Calculated properties

| Compound | Case | Functional | Remark | Result |
|---|---|---|---|---|
| amorphous In-Zn oxide (In:Zn = 1:1) | Zn atom (bonded to 4 O at 1.89 to 2.05 Å), defect-free, quenched sample 5 | r2SCAN | such values missed their lab check; a learned potential made the glass; the sign means little, as η is near 1 | ⁶⁷Zn quadrupole coupling C_Q (eQV_zz/h) -20.6 MHz; electric-field-gradient (EFG) asymmetry η 0.92 |
| a-InZnO (In:Zn = 2:1) | Zn atom (with a share of the trapped electrons; neighbours O at 1.89, 1.90 and 2.01 Å; nearest metal In at 2.73 Å; 2.32 Å from the defect) at interstitial H (charge -1; as a hydroxyl; nearest metals Zn at 2.3 Å, Zn at 2.4 Å, Zn at 2.7 Å, In at 2.7 Å and In at 3.0 Å) | HSE06 on r²SCAN geometries | such values missed their lab check; a learned potential made the glass; it may ionize in a larger cell; metals trap two of the electrons, and in HSE06 such forms are almost never as stable as charge +1 | ⁶⁷Zn quadrupole coupling C_Q (eQV_zz/h) -31.7 MHz; electric-field-gradient (EFG) asymmetry η 0.70 |
| amorphous In-Ga-Zn oxide (In:Ga:Zn = 1:3:6) | Zn atom (bonded to 4 O; 3.04 Å from the defect) at interstitial H (charge +1; as a hydroxyl; nearest metals Ga at 2.5 Å, Zn at 2.6 Å, In at 3.0 Å, Zn at 3.0 Å and Zn at 3.1 Å) | LAK on r²SCAN geometries | such values missed their lab check; a learned potential made the glass | ⁶⁷Zn quadrupole coupling C_Q (eQV_zz/h) -24.3 MHz |
| a-InZnO (In:Zn = 1:5) | Zn atom (bonded to 4 O; 3.66 Å from the defect) (the higher in coupling of 2 such) at an O vacancy holding one H (charge -1; as H on metal; the missing O was bonded to 1 In and 3 Zn; nearest metals Zn at 1.9 Å, Zn at 2.0 Å, Zn at 2.1 Å, In at 2.6 Å and Zn at 3.1 Å) | LAK on r²SCAN geometries | such values missed their lab check; a learned potential made the glass; metals trap two of the electrons, and in HSE06 such forms are almost never as stable as charge +1; the sign means little, as η is near 1 | ⁶⁷Zn quadrupole coupling C_Q (eQV_zz/h) -12.0 MHz |
| a-InZnO (In:Zn = 1:3) | Zn atom (bonded to 4 O at 1.92 to 2.01 Å), sample 7, generated by quenching, no defect introduced | HSE06 on r²SCAN geometries | such values missed their lab check; a learned potential made the glass | ⁶⁷Zn quadrupole coupling C_Q (eQV_zz/h) 14.8 MHz |
| a-GaZnO (Ga:Zn = 1:5) | Zn atom (bonded to 4 O; to 5 O without the defect; 3.95 Å from the defect) at an O vacancy holding two H (charge +2; as one H on metal and a hydroxyl; the missing O was bonded to 2 Ga and 1 Zn; nearest metals Ga at 1.7 Å, Zn at 2.0 Å, Ga at 2.9 Å, Zn at 3.0 Å and Ga at 3.3 Å) | r2SCAN | such values missed their lab check; a learned potential made the glass | ⁶⁷Zn quadrupole coupling C_Q (eQV_zz/h) -23.3 MHz; electric-field-gradient (EFG) asymmetry η 0.81 |
| a-InGaZnO$_{4}$ cooled at a rate of 3 × 10¹² K/s | Zn atom (bonded to 5 O at 1.96 to 2.23 Å), sample 6, generated by quenching, no defect introduced | HSE06 on r²SCAN geometries | such values missed their lab check; a learned potential made the glass | ⁶⁷Zn quadrupole coupling C_Q (eQV_zz/h) -15.0 MHz |
| amorphous phase of In-Ga-Zn-O with 1:4:1 cation stoichiometry | Zn atom (bonded to 4 O; 2.55 Å from the defect) at interstitial H (charge -1; as a hydroxyl; nearest metals Zn at 2.4 Å, Ga at 2.5 Å, Zn at 2.6 Å, Ga at 2.6 Å and In at 3.1 Å) | LAK on r²SCAN geometries | such values missed their lab check; a learned potential made the glass; metals trap two of the electrons, and in HSE06 such forms are almost never as stable as charge +1; includes a lasting rearrangement of the glass | ⁶⁷Zn quadrupole coupling C_Q (eQV_zz/h) -25.5 MHz |
| a-GaZnO (Ga:Zn = 1:2) | Zn atom (bonded to 4 O; 2.68 Å from the defect) at an O vacancy holding one H (charge -1; as H on metal; the missing O was bonded to 3 Ga; nearest metals Ga at 1.5 Å, Ga at 1.9 Å, Ga at 2.0 Å, Zn at 2.5 Å and Zn at 3.4 Å) | LAK on r²SCAN geometries | such values missed their lab check; a learned potential made the glass; it may ionize in a larger cell; metals trap two of the electrons, and in HSE06 such forms are almost never as stable as charge +1 | ⁶⁷Zn quadrupole coupling C_Q (eQV_zz/h) 31.6 MHz |
| a-InZnO (In:Zn = 1:2) | Zn atom (bonded to 4 O at 1.94 to 2.17 Å), sample 3, generated by quenching, no defect introduced | r2SCAN | such values missed their lab check; a learned potential made the glass | ⁶⁷Zn quadrupole coupling C_Q (eQV_zz/h) 22.2 MHz; electric-field-gradient (EFG) asymmetry η 0.78 |
| amorphous phase of In-Ga-Zn-O with 1:1:2 cation stoichiometry | Zn atom (bonded to 4 O; 3.90 Å from the defect) at an O vacancy with one H 3.1 Å away (charge -1; as H on metal; the missing O was bonded to 1 In, 1 Ga and 2 Zn; the metals nearest to the vacant site are In at 1.7 Å, In at 2.1 Å, Zn at 2.2 Å, Ga at 2.7 Å and Zn at 3.2 Å) | LAK on r²SCAN geometries | such values missed their lab check; a learned potential made the glass; metals trap two of the electrons, and in HSE06 such forms are almost never as stable as charge +1; includes a lasting rearrangement of the glass | ⁶⁷Zn quadrupole coupling C_Q (eQV_zz/h) 15.1 MHz |
| a-GaZnO (Ga:Zn = 5:1) | Zn atom (bonded to 4 O; 3.81 Å from the defect) at an O vacancy (charge +2; the missing O was bonded to 3 Ga; nearest metals Ga at 2.0 Å, Ga at 2.2 Å, Ga at 2.2 Å, Ga at 3.1 Å and Ga at 3.6 Å) | LAK on r²SCAN geometries | such values missed their lab check; a learned potential made the glass | ⁶⁷Zn quadrupole coupling C_Q (eQV_zz/h) 47.3 MHz |
| a-GaZnO (Ga:Zn = 1:1) | Zn atom (bonded to 4 O; 3.64 Å from the defect) at interstitial H (charge -1; as H on metal; nearest metals Zn at 1.7 Å, Zn at 1.8 Å, Zn at 2.3 Å, Zn at 2.4 Å and Zn at 2.7 Å) | r2SCAN | such values missed their lab check; a learned potential made the glass; usually not the lowest form at this charge; includes a lasting rearrangement of the glass | ⁶⁷Zn quadrupole coupling C_Q (eQV_zz/h) 11.7 MHz; electric-field-gradient (EFG) asymmetry η 0.55 |
| amorphous phase of In-Ga-Zn-O with 5:1:3 cation stoichiometry | Zn atom (bonded to 4 O; 3.13 Å from the defect) at interstitial H (charge -1; as a hydroxyl; nearest metals Zn at 2.4 Å, Zn at 2.5 Å, In at 2.7 Å, In at 3.0 Å and Zn at 3.1 Å) | LAK on r²SCAN geometries | such values missed their lab check; a learned potential made the glass; it may ionize in a larger cell; metals trap two of the electrons, and in HSE06 such forms are almost never as stable as charge +1 | ⁶⁷Zn quadrupole coupling C_Q (eQV_zz/h) 20.2 MHz |
| amorphous phase of In-Ga-Zn-O with 4:2:3 cation stoichiometry | Zn atom (neighbours O at 1.91, 1.97 and 2.14 Å; H at 1.64 Å; nearest metal In at 3.03 Å; 1.64 Å from the defect) at an O vacancy holding one H (charge -1; as H on metal; the missing O was bonded to 1 In, 1 Ga and 2 Zn; nearest metals Zn at 1.6 Å, Ga at 1.7 Å, Zn at 2.0 Å, In at 2.6 Å and Zn at 3.2 Å) | HSE06 on r²SCAN geometries | such values missed their lab check; a learned potential made the glass; it may ionize in a larger cell; metals trap two of the electrons, and in HSE06 such forms are almost never as stable as charge +1 | ⁶⁷Zn quadrupole coupling C_Q (eQV_zz/h) 24.3 MHz; electric-field-gradient (EFG) asymmetry η 0.78 |
| amorphous phase of In-Ga-Zn-O with 2:1:3 cation stoichiometry | Zn atom (bonded to 5 O; 3.38 Å from the defect) at an O vacancy holding one H (charge -1; as H on metal; the missing O was bonded to 2 In and 2 Zn; nearest metals Zn at 1.7 Å, In at 1.8 Å, Zn at 2.0 Å, In at 2.4 Å and In at 3.5 Å) | HSE06 on r²SCAN geometries | such values missed their lab check; a learned potential made the glass; it may ionize in a larger cell; metals trap two of the electrons, and in HSE06 such forms are almost never as stable as charge +1 | ⁶⁷Zn quadrupole coupling C_Q (eQV_zz/h) -16.3 MHz |